DFT results

DD-r2SCAN gives a Cl-for-C substitution in 4H-silicon carbide (lowest-energy configuration for each charge state) (remark: the spin is unsure; not checked against measurements) a relaxation volume (charge +1, Fermi level at the valence band top) of 11.8 Å³, a relaxation volume (charge +1, Fermi level at the conduction band bottom) of 12.2 Å³, a slope of the formation energy with tensile biaxial strain in the (001) plane (charge +1, Fermi level at the valence band top) of -375 meV/%, a slope of the formation energy with tensile strain under uniaxial stress along [100] (charge +1, Fermi level at the valence band top, minimum over orientations) of -163 meV/% and a slope of the formation energy with tensile strain under uniaxial stress along [100] (charge +1, Fermi level at the valence band top, maximum over orientations) of -122 meV/%. r²SCAN predicts that Fe on Si's site in diamond cubic Si (space group Fd-3m) (in its lowest form at each charge) has a relaxation volume (charge -1, Fermi level at the valence band top) of 1.6 Å³, a relaxation volume (charge -1, Fermi level at the conduction band bottom) of 4.4 Å³, a slope of the formation energy with tensile biaxial strain in the (001) plane (charge -1, Fermi level at the valence band top) of -12 meV/% and a slope of the formation energy with tensile strain under uniaxial stress along [110] (charge -1, Fermi level at the valence band top) of -6 meV/%. DD-r2SCAN gives the Hf vacancy in ferroelectric orthorhombic hafnia (lowest-energy configuration for each charge state) (remark: a doubtful state; not checked against measurements) a relaxation volume (charge -4, Fermi level at the valence band top) of 11.0 Å³, a relaxation volume (charge -4, Fermi level at the conduction band bottom) of 3.8 Å³, a slope of the formation energy with tensile biaxial strain in the (001) plane (charge -4, Fermi level at the valence band top) of -172 meV/% and a slope of the formation energy with tensile strain under uniaxial stress along [100] (charge -4, Fermi level at the valence band top) of 16 meV/%. DD-r2SCAN predicts that a Ru-for-Al substitution in 2H-aluminum nitride (lowest-energy configuration for each charge state) (remark: not checked against measurements) has a relaxation volume (charge +1, Fermi level at the valence band top) of 3.5 Å³, a relaxation volume (charge +1, Fermi level at the conduction band bottom) of 10.5 Å³, a slope of the formation energy with tensile biaxial strain in the (001) plane (charge +1, Fermi level at the valence band top) of -20 meV/% and a slope of the formation energy with tensile strain under uniaxial stress along [100] (charge +1, Fermi level at the valence band top) of -7 meV/%.